Calculated properties

Q: What does r2SCAN+rVV10 give for PtInF6 (C2/m) (remark: doubtful: the average over energy may be far from the value at the Fermi level itself, and can even change the other way)?
A: The density of electronic states g(E) within roughly 0.2 eV on either side of the Fermi level is 0.626 states/eV per atom.

Task: estimate the DFT-r2SCAN result for CoGaGe (F-43m).
Answer: density of electronic states g(E) within roughly 0.2 eV on either side of the Fermi level 0.612 states/eV per atom and average Fermi velocity 6.235 10⁵ m/s

Q: What does SCAN+rVV10 give for rhombohedral Ag4SrSb2 (R-3m) (+2% axial strain in the [11-20] direction)?
A: The density of electronic states g(E) within roughly 0.2 eV on either side of the Fermi level is 0.130 states/eV per atom.

Task: estimate the DFT-PBEsol result for tetragonal SnCu4 (I4/m) (+1.6% biaxial strain parallel to (001)).
Answer: density of electronic states g(E) within roughly 0.2 eV on either side of the Fermi level 0.266 states/eV per atom and average in-plane stress (σ_xx + σ_yy)/2 (tensile > 0) 1.147 GPa

Q: What does TPSS give for tetragonal Mg3Ir2Rh (P4/mmm)?
A: The density of electronic states g(E) within roughly 0.2 eV on either side of the Fermi level is 0.708 states/eV per atom.

Q: What does LDA (VWN) give for MgHfPtZn (F-43m)?
A: The density of electronic states g(E) within roughly 0.2 eV on either side of the Fermi level is 0.467 states/eV per atom and the average Fermi velocity is 4.335 10⁵ m/s.

Q: What does DFT-PBEsol give for tetragonal Ru3TaSi2 (P4/mmm)?
A: The density of electronic states g(E) within roughly 0.2 eV on either side of the Fermi level is 0.547 states/eV per atom, the intraband plasma frequency ω_p (isotropic average) is 5.651 eV, the ab-plane unscreened plasma frequency is 6.597 eV, the bare c-axis plasma frequency ω_p,c is 2.959 eV, the bulk resistivity × MFP, directional mean is 9.346 10⁻¹⁶ Ω m² and the ρλ perpendicular to the c-axis is 6.841 10⁻¹⁶ Ω m².

Task: estimate the DFT-PBEsol result for MgTe2 (I4/mcm).
Answer: density of electronic states g(E) within roughly 0.2 eV on either side of the Fermi level 0.221 states/eV per atom

Task: estimate the DFT-HSE06 result for tetragonal Ga3PdIr2 (P4/mmm) (strained +3% in shear between [100] and [001]).
Answer: density of electronic states g(E) within roughly 0.2 eV on either side of the Fermi level 0.199 states/eV per atom, E(ε) − E(0) 2.685 meV atom⁻¹ and shear component of the stress tensor 1.818 GPa

Q: What does MS-B86bl give for rhombohedral C3Si7 (R3m)?
A: The density of electronic states g(E) within roughly 0.2 eV on either side of the Fermi level is 0.237 states/eV per atom.

Q: What does rMS-RPBEl give for orthorhombic SnC (tin monocarbide) (Imm2)?
A: The density of electronic states g(E) within roughly 0.2 eV on either side of the Fermi level is 0.218 states/eV per atom.

Q: What does rMS-RPBEl give for orthorhombic Ag4CaBaSi4 (Cmmm)?
A: The density of electronic states g(E) within roughly 0.2 eV on either side of the Fermi level is 0.305 states/eV per atom.

Q: What does DFT-r2SCAN give for orthorhombic Cu2NiAg (Pmm2)?
A: The density of electronic states g(E) within roughly 0.2 eV on either side of the Fermi level is 0.443 states/eV per atom, the average Fermi velocity is 5.304 10⁵ m/s, the intraband plasma frequency ω_p (isotropic average) is 5.632 eV and the bulk resistivity × MFP, directional mean is 10.26 10⁻¹⁶ Ω m².

Q: What does DFT-r2SCAN give for ZrVC (P21/m)?
A: The density of electronic states g(E) within roughly 0.2 eV on either side of the Fermi level is 0.784 states/eV per atom, the intraband plasma frequency ω_p (isotropic average) is 3.040 eV and the bulk resistivity × MFP, directional mean is 14.57 10⁻¹⁶ Ω m².

Q: What does DFT-r2SCAN give for cubic GaInZrY (F-43m)?
A: The density of electronic states g(E) within roughly 0.2 eV on either side of the Fermi level is 1.093 states/eV per atom and the average Fermi velocity is 3.209 10⁵ m/s.

Q: What does HISS give for T′-phase lanthanum copper oxide (+3% biaxial strain parallel to (110))?
A: The density of electronic states g(E) within roughly 0.2 eV on either side of the Fermi level is 0.082 states/eV per atom, the E(ε) − E(0) is 23.73 meV atom⁻¹ and the average in-plane stress (σ_xx + σ_yy)/2 (tensile > 0) is 8.530 GPa.

Task: estimate the DFT-PBEsol result for orthorhombic Al3CuAgPt (Pmm2).
Answer: density of electronic states g(E) within roughly 0.2 eV on either side of the Fermi level 0.386 states/eV per atom, intraband plasma frequency ω_p (isotropic average) 6.986 eV and bulk resistivity × MFP, directional mean 9.486 10⁻¹⁶ Ω m²

Q: What does r2SCAN+SOC give for BaZn2PtAu (I4mm)?
A: The density of electronic states g(E) within roughly 0.2 eV on either side of the Fermi level is 0.405 states/eV per atom.

Q: What does SCAN give for WPd3 (I4/mmm) (+2% uniaxial strain along [110], other dimensions held)?
A: The density of electronic states g(E) within roughly 0.2 eV on either side of the Fermi level is 0.611 states/eV per atom and the average Fermi velocity is 4.249 10⁵ m/s.

Task: estimate the DFT-r2SCAN result for tetragonal AlCuRuPt (P42/mmc).
Answer: density of electronic states g(E) within roughly 0.2 eV on either side of the Fermi level 0.576 states/eV per atom, spin polarization ratio near the Fermi energy -37.63 % and maximum local spin moment 0.743 Bohr magnetons

Task: estimate the HSEsol+SOC result for cubic CuNbTaHf (F-43m) (at the lattice parameters of HfTaNbIr).
Answer: density of electronic states g(E) within roughly 0.2 eV on either side of the Fermi level 0.697 states/eV per atom and average Fermi velocity 3.869 10⁵ m/s

Q: What does DFT-HSE06 give for IrNi (Pmmn) (on the lattice of IrRh)?
A: The density of electronic states g(E) within roughly 0.2 eV on either side of the Fermi level is 0.717 states/eV per atom and the average Fermi velocity is 3.981 10⁵ m/s.

Task: estimate the DFT-HSE06 result for hexagonal InLu2 (P63/mmc).
Answer: density of electronic states g(E) within roughly 0.2 eV on either side of the Fermi level 0.747 states/eV per atom

Q: What does DFT-PBEsol give for NiCuAl (Cmcm) (+2.4% biaxial strain in the (010) plane)?
A: The density of electronic states g(E) within roughly 0.2 eV on either side of the Fermi level is 0.310 states/eV per atom, the E(ε) − E(0) is 11.25 meV atom⁻¹ and the average in-plane stress (σ_xx + σ_yy)/2 (tensile > 0) is 6.046 GPa.